Calculated properties

With r2SCAN, we obtain for Al diffusion in bulk Cu (remark: this method missed its lab check) a substitutional Al energy relative to the most stable Al site there of 0.00 eV and an energy of the Al–vacancy pair on the Cu lattice sites above the Al ground-state configuration there of 1.13 eV.